First-principles data

Calculations on Ba2HoCu3O6 (space group P4/mmm) with r2SCAN+U yield a max. spin moment in a sphere (excl. 4f moments) of 0.59 μ_B.

With r2SCAN, we obtain for GaMnNd3S7 (space group P63) a max. spin moment in a sphere (excl. 4f moments) of 4.22 μ_B, a mean spin splitting ⟨ΔE_s⟩ of the filled bands (topmost 1 eV) of 0.018 eV, an average spin splitting in the lowest 1 eV of unoccupied states of 0.019 eV and a relative energy of the lowest-lying non-altermagnetic spin structure (lowest altermagnet taken as zero) of 0.1 meV per magnetic atom.

Calculations on CoDyGe (space group Pnma) with r2SCAN yield a max. spin moment in a sphere (excl. 4f moments) of 1.32 μ_B and a relative energy of the lowest-lying non-altermagnetic spin structure (lowest altermagnet taken as zero) of -1.2 meV per magnetic atom.

Calculations on terbium chromate(V) (space group I41/a) with r2SCAN+U yield a max. spin moment in a sphere (excl. 4f moments) of 0.80 μ_B.

With r2SCAN+U, we obtain for MnDy2BaO5 (space group Pnma) a max. spin moment in a sphere (excl. 4f moments) of 3.95 μ_B and a relative energy of the lowest-lying non-altermagnetic spin structure (lowest altermagnet taken as zero) of -1.6 meV per magnetic atom.

Calculations on huntite-type samarium ferroborate with r2SCAN+U yield a max. spin moment in a sphere (excl. 4f moments) of 4.04 μ_B.

Calculations on GaFeNd3Se7 (space group P63) with r2SCAN yield a max. spin moment in a sphere (excl. 4f moments) of 3.39 μ_B, a mean spin splitting ⟨ΔE_s⟩ of the filled bands (topmost 1 eV) of 0.023 eV, an average spin splitting in the lowest 1 eV of unoccupied states of 0.011 eV and a relative energy of the lowest-lying non-altermagnetic spin structure (lowest altermagnet taken as zero) of -0.1 meV per magnetic atom.

Calculations on Fe2Nd2O3Se2 (space group I4/mmm) with r2SCAN yield a max. spin moment in a sphere (excl. 4f moments) of 3.19 μ_B and a relative energy of the lowest-lying non-altermagnetic spin structure (lowest altermagnet taken as zero) of -38 meV per magnetic atom.

Calculations on HoFeGe2 (space group P21/m) with r2SCAN yield a max. spin moment in a sphere (excl. 4f moments) of 1.71 μ_B.

Calculations on SmCrO3 (space group Pnma) with r2SCAN+U yield a max. spin moment in a sphere (excl. 4f moments) of 2.38 μ_B, a mean spin splitting ⟨ΔE_s⟩ of the filled bands (topmost 1 eV) of 0.018 eV, an average spin splitting in the lowest 1 eV of unoccupied states of 0.012 eV and a relative energy of the lowest-lying non-altermagnetic spin structure (lowest altermagnet taken as zero) of 5.8 meV per magnetic atom.

Calculations on Mn12Tm (space group I-4m2) with r2SCAN yield a max. spin moment in a sphere (excl. 4f moments) of 3.77 μ_B and a relative energy of the lowest-lying non-altermagnetic spin structure (lowest altermagnet taken as zero) of -21 meV per magnetic atom.

Calculations on CoDy2Ge2 (space group C2/m) with r2SCAN yield a max. spin moment in a sphere (excl. 4f moments) of 1.22 μ_B.

Calculations on Ho2Fe3Si5 (space group P4/mnc) with r2SCAN yield a max. spin moment in a sphere (excl. 4f moments) of 0.85 μ_B, a mean spin splitting ⟨ΔE_s⟩ of the filled bands (topmost 1 eV) of 0.019 eV, an average spin splitting in the lowest 1 eV of unoccupied states of 0.032 eV, a largest transport spin polarization of 27 % and a relative energy of the lowest-lying non-altermagnetic spin structure (lowest altermagnet taken as zero) of 0.5 meV per magnetic atom.

Calculations on DyFeC2 (space group Amm2) with r2SCAN yield a max. spin moment in a sphere (excl. 4f moments) of 1.77 μ_B.

Calculations on MnSmSbO (space group P4/nmm) with r2SCAN yield a max. spin moment in a sphere (excl. 4f moments) of 4.01 μ_B.

With r2SCAN, we obtain for 6H-perovskite Ru2SmBa3O9 a max. spin moment in a sphere (excl. 4f moments) of 1.35 μ_B and a relative energy of the lowest-lying non-altermagnetic spin structure (lowest altermagnet taken as zero) of -94 meV per magnetic atom.

With r2SCAN, we obtain for Ga4Ti2Dy (space group I4/mmm) a max. spin moment in a sphere (excl. 4f moments) of 0.76 μ_B.

With r2SCAN, we obtain for Cu4DyBa2O8 (space group Cmmm) a max. spin moment in a sphere (excl. 4f moments) of 0.47 μ_B.

With r2SCAN, we obtain for Al8Mn4Ho (space group I4/mmm) a max. spin moment in a sphere (excl. 4f moments) of 2.72 μ_B and a relative energy of the lowest-lying non-altermagnetic spin structure (lowest altermagnet taken as zero) of -69 meV per magnetic atom.

Calculations on NdCrS3 (space group Pnma) with r2SCAN yield a max. spin moment in a sphere (excl. 4f moments) of 2.71 μ_B and a relative energy of the lowest-lying non-altermagnetic spin structure (lowest altermagnet taken as zero) of -4.0 meV per magnetic atom.

With r2SCAN, we obtain for AlCo2Dy2 (space group Immm) a max. spin moment in a sphere (excl. 4f moments) of 1.15 μ_B.

With r2SCAN+U, we obtain for CrErTeO6 (space group P-31c) a max. spin moment in a sphere (excl. 4f moments) of 2.43 μ_B.

With r2SCAN, we obtain for CoSmGe (space group Pnma) a max. spin moment in a sphere (excl. 4f moments) of 1.45 μ_B, a mean spin splitting ⟨ΔE_s⟩ of the filled bands (topmost 1 eV) of 0.042 eV, an average spin splitting in the lowest 1 eV of unoccupied states of 0.065 eV, a largest transport spin polarization of 31 % and a relative energy of the lowest-lying non-altermagnetic spin structure (lowest altermagnet taken as zero) of 11 meV per magnetic atom.

With r2SCAN, we obtain for Mn2SmSi2 (space group I4/mmm) a max. spin moment in a sphere (excl. 4f moments) of 3.35 μ_B.